tetragonal Al₂SrTe₄ in P4/nbm, No. 125, (110)-plane biaxial strain: -3%, cell clamped out of plane / DFT-PBEsol (remark: doubtful) / direction-averaged optical dielectric constant 8.521 / orientationally averaged refractive index in the long-wavelength limit 2.919
trigonal Cd₂Mg₂SSe₃ in P3m1, No. 156, (112̄0)-plane biaxial strain: +2%, cell clamped out of plane / DFT-PBEsol (remark: doubtful) / direction-averaged optical dielectric constant 5.793 / orientationally averaged refractive index in the long-wavelength limit 2.407
monoclinic YLaRb₂Te₄ in P2/m, No. 10 / DFT (r2SCAN) / direction-averaged optical dielectric constant 5.568 / orientationally averaged refractive index in the long-wavelength limit 2.360
ilmenite-type NbNaO₃ / AM05 / direction-averaged optical dielectric constant 3.974 / orientationally averaged refractive index in the long-wavelength limit 1.993 / optical birefringence (extraordinary minus ordinary) -0.426
trigonal Mg₂SiO₄ in P3̄m1, No. 164, uniaxial strain ∥ [112̄0]: +3.6% / r2SCAN+D4 / direction-averaged optical dielectric constant 2.700 / orientationally averaged refractive index in the long-wavelength limit 1.643; vs expt.: unstrained Mg2SiO4 (forsterite, Pnma): refractive index 1.66 (at 589 nm)
tetragonal ordered Mg₀.₄Cd₀.₆Te in I4̄m2, No. 119, uniaxial strain ∥ [100]: +0.8% / DFT-PBEsol (remark: doubtful) / direction-averaged optical dielectric constant 7.313 / orientationally averaged refractive index in the long-wavelength limit 2.704
monoclinic CaSr₂Ra₃Se₃Te₃ in Cm, No. 8 / DFT-PBEsol / direction-averaged optical dielectric constant 5.987 / orientationally averaged refractive index in the long-wavelength limit 2.447
SiCN2 in Pmn21, +1% biaxial strain in the (001) plane / r2SCAN+D3(BJ)-ATM / direction-averaged optical dielectric constant 5.130 / orientationally averaged refractive index in the long-wavelength limit 2.265
rhombohedral ordered Mg₀.₅Cd₀.₅O in R3m, No. 160 / SOGGA (remark: doubtful) / direction-averaged optical dielectric constant 5.066 / orientationally averaged refractive index in the long-wavelength limit 2.251
trigonal Y₂O₂Te in P3̄m1, No. 164 / DFT-PBEsol (remark: doubtful) / direction-averaged optical dielectric constant 6.827 / orientationally averaged refractive index in the long-wavelength limit 2.613
monoclinic Sr₂As₂O₂Se₃ in C2/m, No. 12 / DFT (r2SCAN) (remark: doubtful) / direction-averaged optical dielectric constant 10.83 / orientationally averaged refractive index in the long-wavelength limit 3.290
tetragonal GaRb₂H₅ in I4mm, No. 107, in the Rb₂AuH₅ lattice / DFT-PBEsol (remark: doubtful) / direction-averaged optical dielectric constant 3.015 / orientationally averaged refractive index in the long-wavelength limit 1.736